{"formula": "Ti4AlCNO", "sg": "Imm2", "xc": "MACE-MPA-0 (machine-learned potential)", "formation energy [eV/atom]": -1.50}
{"formula": "HgN2", "sg": "C2/m", "xc": "r²SCAN", "formation energy [eV/atom]": 0.06}
{"formula": "Cs2CaICl3", "sg": "Immm", "xc": "WC", "formation energy [eV/atom]": -2.27}
{"formula": "V3GaN", "sg": "Cmcm", "xc": "SCAN", "remark": "doubtful: it includes the strain energy of another functional's geometry", "formation energy [eV/atom]": -0.80}
{"formula": "Ti4TaRu", "sg": "C2/m", "xc": "optB88-vdW", "remark": "doubtful: it includes the strain energy of another functional's geometry", "formation energy [eV/atom]": -0.26}
{"formula": "Zr2Sn", "sg": "P4/nmm", "xc": "r2SCAN+rVV10", "formation energy [eV/atom]": -0.56}
{"formula": "TiSe2S", "sg": "P21/m", "xc": "rev-vdW-DF2", "formation energy [eV/atom]": -0.96}
{"formula": "BaPtGaPbGe", "sg": "Aem2", "xc": "TM", "remark": "doubtful: it includes the strain energy of another functional's geometry", "formation energy [eV/atom]": -0.58}
{"formula": "La2Ag2O5", "sg": "C2/m", "xc": "r²SCAN", "formation energy [eV/atom]": -2.17}
{"formula": "rock-salt TaC", "sg": "Fm-3m", "xc": "rev-vdW-DF2", "remark": "doubtful: it includes the strain energy of another functional's geometry", "formation energy [eV/atom]": -0.68, "lab value": "formation enthalpy = -144.1 kJ/mol (298 K)"}
{"formula": "SrNiGeN", "sg": "P4/nmm", "xc": "HSE", "remark": "doubtful: it includes the strain energy of another functional's geometry", "formation energy [eV/atom]": -0.57}
{"formula": "CuRuBr6", "sg": "C2/m", "xc": "LDA", "remark": "doubtful: it includes the strain energy of another functional's geometry", "formation energy [eV/atom]": -0.52}
{"formula": "BaSr2Zn", "sg": "P4mm", "xc": "GGA-PBEsol", "formation energy [eV/atom]": -0.08}
{"formula": "TaAlCo3Cu", "sg": "R3m", "xc": "GGA-PBEsol", "formation energy [eV/atom]": -0.17}
{"formula": "CrIrCo2", "sg": "Cmcm", "xc": "r²SCAN", "remark": "doubtful: it includes the strain energy of another functional's geometry", "formation energy [eV/atom]": 0.00}
{"formula": "ordered PdGe0.5Si0.5", "sg": "P21", "xc": "GGA-PBEsol", "formation energy [eV/atom]": -0.43}
{"formula": "CuO", "sg": "I4/m", "xc": "optPBE-vdW", "remark": "doubtful: it includes the strain energy of another functional's geometry", "formation energy [eV/atom]": -0.66, "lab value": "CuO (tenorite, C2/c): formation enthalpy = -157.3 kJ/mol, or -0.8152 eV/atom (298 K)"}
{"formula": "InSc2AlO6", "sg": "Cm", "xc": "LDA", "remark": "doubtful: it includes the strain energy of another functional's geometry", "formation energy [eV/atom]": -3.21}
{"formula": "Sc2PtPdGa4", "sg": "Amm2", "xc": "PET-OMAD-S (machine-learned potential)", "formation energy [eV/atom]": -0.85}
{"formula": "AsSeCl", "sg": "C2/m", "xc": "PET-OMat-S+D3(BJ) (machine-learned potential)", "formation energy [eV/atom]": -0.49}
{"formula": "Pd8SnAs2", "sg": "P-1", "xc": "BEEF-vdW", "remark": "doubtful: it includes the strain energy of another functional's geometry", "formation energy [eV/atom]": -0.37}
{"formula": "Mg2BeHg9S6Te6", "sg": "Cm", "xc": "GGA-PBEsol", "formation energy [eV/atom]": -0.30}
{"formula": "Ca5Ga2N4", "sg": "Cmce", "xc": "r²SCAN", "formation energy [eV/atom]": -0.92}
{"formula": "Cs2NiBr5", "sg": "I4mm", "xc": "PET-OMat-S (machine-learned potential)", "formation energy [eV/atom]": -1.22}
{"formula": "Cs2Li2TiSe4", "sg": "C222", "xc": "SCAN", "remark": "doubtful: it includes the strain energy of another functional's geometry", "formation energy [eV/atom]": -1.49}
{"formula": "VPd3", "sg": "Pm-3m", "xc": "GGA-PBEsol", "remark": "not the ground state", "formation energy [eV/atom]": -0.25}
{"formula": "Zr6Ga2P", "sg": "P-62m", "xc": "GGA-PBEsol", "formation energy [eV/atom]": -0.76}
{"formula": "HfZr3Ir4Ni4", "sg": "Cm", "xc": "GGA-PBEsol", "formation energy [eV/atom]": -0.63}
{"formula": "Ti8FeCoRh2", "sg": "I4/mmm", "xc": "LDA", "remark": "doubtful: it includes the strain energy of another functional's geometry", "formation energy [eV/atom]": -0.47}
{"formula": "CsRb3Au4O4", "sg": "Imm2", "xc": "LDA", "remark": "doubtful: it includes the strain energy of another functional's geometry", "formation energy [eV/atom]": -0.94}
{"formula": "Sr4Cu4SOSe2F4", "sg": "I4mm", "xc": "r2SCAN+D4", "remark": "doubtful: it includes the strain energy of another functional's geometry", "formation energy [eV/atom]": -2.26}
{"formula": "Cd2Hg2STe3", "sg": "R3m", "xc": "PBEsol+D3(BJ)", "remark": "doubtful: it includes the strain energy of another functional's geometry", "formation energy [eV/atom]": -0.17}